Calculated properties

[HSE12] Fe5Al8 in I-43m, Sb substituting for Al (12-fold site), 1 in 16: density of states N(E) averaged over approximately E_F ± 0.4 eV = 0.253 states/eV per atom, DOS spin polarization near E_F = -9.68 %, highest spin magnetic moment among all atomic sites = 2.826 μ_B
[DFT-PBEsol] antiperovskite Co3SnC, B incorporated on the C sublattice (BC), 1 in 7: density of states N(E) averaged over approximately E_F ± 0.4 eV = 0.870 states/eV per atom, DOS spin polarization near E_F = -4.18 %, highest spin magnetic moment among all atomic sites = 0.345 μ_B
[TM] ScNi2Ga in Fm-3m, Li substituting for Sc, 1 in 8: density of states N(E) averaged over approximately E_F ± 0.4 eV = 0.668 states/eV per atom
[r²SCAN+D3(BJ)] orpiment (As2S3) in P2_1/c, Bi incorporated on the As sublattice (BiAs) (site 2 of 2), 1 in 16: length of lattice vector a = 4.286 Å, cell length b = 9.653 Å, cell length c = 12.24 Å, avg. dopant–NN distance (3 neighbors) = 2.583 Å, lattice volume change on a per-atom basis = 0.930 %
[HSEsol] MgSc2SnO6(10-10) in P-3m1, 8.7 Å film: IP = 6.3 eV
[DFT (r2SCAN)] CoPS(110) in P2_1/c, 11.3 Å film: surface energy γ = 1.8 J/m²
[PET-OMAD-S (machine-learned potential)] Au6Zn8Ga in R-3 (remark: without LO-TO splitting): highest-frequency Γ mode without LO–TO splitting = 204 cm⁻¹
[DFT-PBEsol] Ag9In2Bi in P4/mmm, neutral vacant Ag site (VAg) (site 1 of 4), 24-atom cell, from the pure elements: formation energy = 0.6 eV
[hybrid DFT (HSE06)] CaCu4In in F-43m, Zr incorporated on the Ca sublattice (ZrCa), 1 in 4: ΔE_sub = -0.2 eV
[DFT (LDA)] Ta2Se3S3 in Pm: density of states N(E) averaged over approximately E_F ± 0.4 eV = 0.204 states/eV per atom
[MACE-MPA-0 (machine-learned potential)] LaAuO(11-20) in R-3m, 4.1 Å film: surface energy γ = 0.7 J/m²
[hybrid DFT (HSE06)] La4RhPd(101) in P4/mcc, 4.7 Å film: density of states N(E) averaged over approximately E_F ± 0.2 eV = 0.779 states/eV per atom
[r²SCAN+SOC] Pb2HgS3 in C2/m, (100) surface, 6.0 Å film: electron affinity χ = 4.6 eV
[DFT (r2SCAN)] Ta3C2N in Ama2: ΔH_f = -0.6 eV per atom
[hybrid DFT (HSE06)] Sr3MnN3 in P6_3/m, S incorporated on the N sublattice (SN), 1 in 12 (remark: doubtful: it includes the strain energy of another functional's geometry): ΔE_sub = -1.7 eV
[optB88-vdW] thiospinel FeRh2S4: cell volume per atom = 16 Å³/atom
[DFT (LDA)] Hf2TiSe2Te4, neutral Ti-on-Te antisite defect (TiTe) (next to 3 Hf) in a sheet, 27-atom cell, from the pure elements (remark: doubtful: it includes the strain energy of another functional's geometry): formation energy = 3.4 eV
[hybrid DFT (HSE06)] Sr3CoC3P2N in Pm: ΔH_f = -0.3 eV per atom
[HSE06@PBE] BN in F-43m: calculated largest energy gap near the Fermi level = 5.866 eV, calculated occupied-unoccupied gap = 5.866 eV; vs expt.: band gap 6.5 eV (cubic)
[hybrid DFT (HSE06)] Ca2Cu3Ga in P63/mmc, neutral Ca vacancy, 36-atom cell: density of states N(E) averaged over approximately E_F ± 0.4 eV = 0.356 states/eV per atom
[r²SCAN+D3(BJ)] CdAt2 in R-3m, 2D form, 2 layers: calculated smallest valence-to-conduction band gap at the same k-point = 2.204 eV
[r²SCAN+SOC] YZnGa2 in P4/mmm: density of states N(E) averaged over approximately E_F ± 0.4 eV = 0.319 states/eV per atom
[DFT-PBEsol] ordered In3Se0.25S0.75 in R-3m: B_0 = 40 GPa
[PBEsol+D3] ordered Mg0.75Cd0.25S in P-43m, Tl incorporated on the Cd sublattice (TlCd), 1 in 8 (remark: doubtful: the moment doesn't fit the electron count, so bands are partly filled on this k-mesh): total spin moment m_s of the cell = 0.750 μ_B, highest spin magnetic moment among all atomic sites = 0.180 μ_B
[DFT (r2SCAN)] In2Ge(110) in Fm-3m, 7.2 Å film (remark: doubtful): density of states N(E) averaged over approximately E_F ± 0.2 eV = 0.477 states/eV per atom
[hybrid DFT (HSE06)] MgC2 in P42/mnm, Au substituting for Mg, 25% Au: calculated largest energy gap near the Fermi level = 1.734 eV, calculated occupied-unoccupied gap = 0.000 eV
[vdW-DF-cx] LiMgCl2Br in P2_1/m, neutral vacant Li site (VLi), 30-atom cell, from the pure elements (remark: doubtful: it includes the strain energy of another functional's geometry): formation energy = 4.5 eV
[DFT (r2SCAN)] BaPtZn4 in Pmma, neutral Zn vacancy (site 2 of 3), 24-atom cell: average outward displacement of the defect's nearest neighbors = 0.064 Å, largest displacement of a host atom = 0.403 Å
[DFT (r2SCAN)] HfTi2O in Cmmm: density of states N(E) averaged over approximately E_F ± 0.2 eV = 0.472 states/eV per atom, avg. Fermi velocity v_F = 3.643 10⁵ m/s
[DFT-PBEsol] Hg2SSe in I-42d, (110) surface, 6.4 Å film: calculated smallest valence-to-conduction band gap at the same k-point = 0.760 eV
[DFT (r2SCAN)] Pt3Pd2Zn4 in P-3m1: density of states N(E) averaged over approximately E_F ± 0.4 eV = 0.290 states/eV per atom
[HSEsol] Ti2Ta(10-11) in P6/mmm, 9.1 Å film (remark: doubtful: the cells may differ in a second way, such as a distortion that only some of them made, so their differences needn't come from the stated change): density of states N(E) averaged over approximately E_F ± 0.2 eV = 1.103 states/eV per atom